At the rev-vdW-DF2//r2SCAN+rVV10 level, the reaction MoO2Cl2 → MoOCl2(H)* + O* (in which the surface's Si-Si bond parts, with what it took from the surface in brackets) on (2×1)-reconstructed Si(100) with each dimer capped by one OH and one H (OH groups all on the same side of the row) (1.18 nm² supercell) (remark: not checked against measurements; other bonds change too) shows an energy of the adsorbed products relative to the separated reactants of -1.81 eV.
According to rev-vdW-DF2 on r2SCAN+rVV10 geometries, the reaction Al-O + H2 → Al-H + H-O of one molecule with one Al-O bond in Al2O3 (amorphous) (one representative bond, d(Al–O) = 1.78 Å, forming ∠Al–O–Al = 129° and 136°, attacked Al bound to 5 O, leaving O to 3 Al) (remark: barely checked against measurements; a learned potential made the glass; other bonds change too; probably about 0.2 eV too low, to judge by coupled cluster on molecules; the search is unsure in glasses with a metal; the attacked bond doesn't fully break; a higher saddle may lie on the way) has a transition-state energy relative to the gas-phase molecule and pristine glass of 2.89 eV and an energy barrier relative to the most stable pre-reaction complex at the bond of 2.58 eV.
According to rev-vdW-DF2, gaseous Co(C8H12P)(C8H12) (C8H12P has SMILES Cc1[p-]c(C)c(C)c1C, C8H12 has SMILES CC1=C(C)C(C)=C1C) (from the crystal with space group P21/c, 4 formula units per primitive cell) has a permanent dipole moment of 2.37 D, a d_avg(Co–P) of 2.272 Å and a d_avg(Co–C) of 2.020 Å.
At the PBE0-D3(BJ) level, gaseous BPh3 shows a B-C bond length (central atom to ligand) of 1.558 Å, an intrinsic atomic orbital charge on the central B of 0.25 e and a q_Bader(B), central atom of 2.01 e.